DFT results

Within r2SCAN-D4/SMD//B3LYP-D4 with no outer waters, the aqueous half-reaction [Sb(OH)5(H2O)] + 2 H⁺ + 2 e⁻ ⇌ [Sb(OH)3] + 3 H2O (remark: the same calculation in ωB97M-V/SMD missed its lab check; the method's mean absolute error on like measurements is 0.26 V) is found to have a standard potential E° vs. SHE of 0.68 V.

Within ωB97X-D3(BJ), the TS of the addition reaction MoO2F2(g) + H2(g) → Mo(OH)2F2(g) (singlet path) is found to have a breaking H–H bond length of 1.06 Å, a Mayer bond order for the hydrogen–hydrogen bond being cleaved of 0.44, a H-O distance (shorter forming bond) of 1.28 Å, a H-O Mayer bond order (shorter forming bond) of 0.43, a H-O distance (longer forming bond) of 1.29 Å and a H-O Mayer bond order (longer forming bond) of 0.43.

gaseous CFBr3 (name: tribromofluoromethane) was studied in r2SCAN-D4//ωB97X-D3(BJ) (remark: this method's mean absolute error is over its lab check's limit), where its vertical ionization energy equals 10.00 eV.

An O atom (of a hydroxyl; neighbours In at 2.24 Å (which has 6 O), In at 2.25 Å (6 O), In at 2.25 Å (5 O); H at 0.977 Å; 0.98 Å from the defect) at interstitial H (charge +1; as a hydroxyl; nearest metals In at 2.8 Å, In at 2.8 Å, Ga at 2.8 Å, In at 2.9 Å and Ga at 2.9 Å) in low-density a-InGaZnO4 model with ρ = 4.75 g·cm⁻³ was studied in DFT (r2SCAN) (remark: not checked against measurements; a learned potential made the glass; without the cell's charged background, about 0.2 eV higher per unit of positive charge; with the core hole its sign may differ), where its O 1s binding energy shift without final-state effects, relative to the O average in the defect-free film equals 1.18 eV and its initial-state O 1s core-level shift (CLS) from the same atom's binding energy in the pristine structure equals 1.68 eV.

The reaction GeH2(g) + Cl* → GeH2Cl* (insertion in a surface bond) at a surface Ge atom next to Si on Cl-covered Si(001)-2×1 (2.36 nm² cell) was studied in HSE06-D3(BJ)//r2SCAN+rVV10 (remark: not checked against measurements; a barrierless path may exist), where its Ea (relative to the adsorbed state) equals 0.12 eV, its transition state energy with respect to the isolated reactants equals -0.53 eV, its reverse barrier height Eb,rev equals 1.72 eV and its energetic span δE, max(Ej − Ei) with state j after state i equals 0.12 eV.

Within B2GP-PLYP-D3(BJ)//ωB97X-D3(BJ), the gas-phase DEA reaction POF3 + e⁻ → POF2⁻ + F (remark: not checked against measurements) is found to have a thermochemical threshold at 0 K of 2.76 eV.

Within ωB97M(2)//PBE0-D3(BJ), the gas-phase reaction Al(CH3O)(CH3)2 → Al(CH3)2 + CH3O (remark: not checked against measurements) is found to have a reaction enthalpy at 298 K of 489.6 kJ/mol.

the aqueous cleavage of the Ge-Ge bond of GeH3-GeH3 (a cluster model of germanium) by water (3 further explicit waters, in pure water, an alternative to the lowest path found, direct path with no adduct) was studied in r2SCAN-D4/SMD//B3LYP-D4 (remark: this method missed its lab check; ωB97M-V's barriers for Ge and SiGe are far above those from measured etch rates), where its Gibbs energy of activation at 25 °C taken as the largest increase from the reactants or any preceding minimum equals 157.1 kJ/mol.

the gas-phase dissociation MoCpCl(CO)2 → MoCl(CO)2 + Cp was studied in PBE0-D3(BJ)//ωB97X-D3(BJ) (remark: not checked against measurements; a ground state's spin is unsure), where its energy required to break the bond at T = 0 K equals 3.91 eV.

interstitial hydrogen in amorphous indium zinc oxide (In:Zn = 1:3) was studied in HSE06 (relaxed in HSE06) (remark: a learned potential made the glass; not checked against measurements; leaves out levels buried in the valence band; some of its traps are shallow in r2SCAN, and may ionise in a larger cell), where its standard deviation over sites of the filled Kohn-Sham defect level (charge -1, as a hydroxyl beside two trapped electrons) equals 0.30 eV.

Within DFT (PBEsol), the band of the rock of CH3 bonded to Si (mixed with the bend of OH bonded to Si; antisymmetric Si-C stretch of CH3 bonded to Si; the highest in wavenumber of 3 such; 14 modes per cell) on α-cristobalite SiO2(101) with 2.4 trimethylsilyl-capped oxygen atoms and 2.4 OH groups per nm² (1.6 nm² cell) (remark: such values missed their lab check in r2SCAN+rVV10; one of several forms of this termination) is found to have a harmonic vibrational frequency (intensity-weighted average) of 832 cm^-1.

Within hybrid DFT (HSE06), Ge-doped wurtzite GaN with Ge on 18.8% of cation sites and charge-compensating vacancies on 6.25% of cation sites (stress-free, one quasi-random Ga36Ge9N48 cell) (remark: this method missed its lab check) is found to have a computed bandgap (counting any defect levels) of 2.48 eV.

An inhibitor layer of 1,3-diisopropylimidazol-2-ylidene (bound by IiPr → IiPr*) on bare copper(111) (1.48 nm² cell, 0.7 molecules per nm²) was studied in transition-state theory on rev-vdW-DF2//r2SCAN+rVV10 (remark: r2SCAN+rVV10 missed its lab check on layers' densities and losses), where its log10 k_des (k_des in s⁻¹) for desorption of the intact molecule at 150 °C equals -4.7, its log10 k_des (k_des in s⁻¹) for desorption of the intact molecule at 250 °C equals -0.3, its log10 k_des (k_des in s⁻¹) for desorption of the intact molecule at 350 °C equals 2.6 and its log10 k_des (k_des in s⁻¹) for desorption of the intact molecule at 450 °C equals 4.7.

Within ωB97X-D3(BJ), gaseous SiMe3(OiPr)⁺ (doublet, cation of: isopropoxytrimethylsilane) is found to have a zero-point energy of 5.672 eV.

Within r2SCAN molecular dynamics, one impact of a neutral 6.8 eV Xe atom on bare Pt(111) slab (incident at 30° from the normal, on a line that passes 2.00 Å from Pt at the top and 1.15 Å from Pt at the top, slab at 0 K, depths below the host's highest atom, negative above it) (remark: one trajectory, not a mean) is found to have a nearest-neighbor distance of the projectile at t = 1.3 fs of 4.47 Å, a nearest-neighbor distance of the projectile at t = 24 fs of 3.83 Å, a nearest-neighbor distance of the projectile at t = 44.4 fs of 3.29 Å, a nearest-neighbor distance of the projectile at t = 64.9 fs of 2.80 Å, a nearest-neighbor distance of the projectile at t = 86.4 fs of 2.41 Å and a nearest-neighbor distance of the projectile at t = 118.7 fs of 2.22 Å.

Within scalar-relativistic r2SCAN, an isolated Y⁰–Au⁰ atom pair (lowest electronic state found, spin-unrestricted) is found to have a net number of unpaired spins at a separation of 0.8 Å of 2, a net number of unpaired spins at a separation of 0.9 Å of 2, a net number of unpaired spins at a separation of 1 Å of 2, a net number of unpaired spins at a separation of 1.1 Å of 2, a net number of unpaired spins at a separation of 1.2 Å of 2 and a net number of unpaired spins at a separation of 1.3 Å of 2.

Within DFT (r2SCAN), an O atom (bonded to 1 In, 1 Ga and 2 Zn at 1.88 to 2.35 Å) in amorphous In-Ga-Zn oxide (In:Ga:Zn = 3:1:2) (defect-free, quenched sample 7) (remark: such values missed their lab check; a learned potential made the glass) is found to have a ¹⁷O C_Q of 3.15 MHz and an asymmetry parameter η of the electric field gradient tensor of 0.68.

parallel bilayer BN on the sliding pathway with initial state Ab Bc and final state Ab Ca (under a vertical pressure of 1 GPa, sites lettered from the bottom, anions in capitals) was studied in DFT (LDA) (remark: not checked against measurements), where its shear DW energy (FK model) equals 0.860 eV/nm, its EDW (tensile wall, FK model) equals 1.391 eV/nm and its tensile soliton width (Frenkel-Kontorova model) equals 9.15 nm.

Within LAK, Ta3B2 (space group P4/mbm, no. 127) (remark: not checked against measurements) is found to have a ballistic conductance per unit area across the (001) plane of 0.601 ×10¹⁵ S/m², a ballistic conductance per unit area across the (100) plane of 0.447 ×10¹⁵ S/m², a ballistic conductance per unit area across the (110) plane of 0.439 ×10¹⁵ S/m², a ballistic conductance per unit area across the (101) plane of 0.552 ×10¹⁵ S/m², a ballistic conductance per unit area across the (111) plane of 0.523 ×10¹⁵ S/m² and an orientation-averaged ballistic conductance per unit area of 0.486 ×10¹⁵ S/m².

Within r2SCAN+rVV10, a surface Ru atom (bonded to 6 Al and 4 Ru, and to Si and Cl of the adsorbate; 0.2 Å above the adsorbate-free surface's top heavy atom; one of 2 alike) beside reacted Si2Cl6 (split into Cl3Si2 (on Ru) and 3 × Cl (on Al and Ru)) on bare, unpassivated (110) RuAl (coverage 1.00 per nm²) (remark: other products may be lower) is found to have a d_min(Ru–Al) of 2.58 Å, a d_max(Ru–Al) of 2.74 Å, a shortest Ru–Ru bond length of 2.91 Å, a maximum Ru–Ru bond length of 3.14 Å, a Ru–Si bond length to the adsorbate of 2.37 Å and a Ru–Cl bond length to the adsorbate of 2.48 Å.

the gas-phase reaction FeCp2 + HF → FeCpF + CpH was studied in PBE0-D3(BJ) (remark: not checked against measurements; the products need a change of spin; the barrier from the reactants' complex may be much higher), where its one-step barrier height in enthalpy at 298 K with respect to the free reactants equals 152.7 kJ/mol and its activation entropy ΔS‡ at 298 K and 1 bar, elementary step, referenced to the isolated reactants equals -96 J/(mol K).

Cu on Ni's site in NiSi (space group Pnma) (rich limits set by the pure elements or spontaneous vacancies, ignoring other compounds) was studied in RPBE on r2SCAN geometries (remark: not checked against measurements), where its solution energy of Cu under Ni-rich conditions, relative to bulk Cu equals 1.31 eV and its solution energy of Cu under Si-rich conditions, relative to bulk Cu equals 0.38 eV.

The reaction [C2H5O]* + HfCp(NMe2)3 → NMe2* + [C2H5O]Hf(C5H5)(NMe2)2 (HfCp(NMe2)3 = (cyclopentadienyl)tris(dimethylamido)hafnium) at a full inhibitor layer of ethanol (bound by EtOH + OH* → C2H5O* + H2O; 5.9 per nm²), less one molecule per cell, on amorphous HfO2 film surface with an areal OH density of 6.7/nm² (1.19 nm² cell, gas at 10 Pa) was studied in transition-state theory on HSE06-D3(BJ)//r2SCAN+rVV10 (remark: not checked against measurements; a higher saddle may lie on the way; from a constrained structure, not a true saddle; one patch of a glass that a learned potential made; the constraint may raise the top; with estimated vibrations), where its log10 of the rate constant from the adsorbed state in s⁻¹ at 250 °C equals -20.8.

the unimolecular decomposition of SiH2FBr(g) to SiH2Br(g) and F(g) was studied in ωB97M-V//ωB97X-D3(BJ) (remark: not checked against measurements), where its energy required to break the bond at T = 0 K equals 6.53 eV.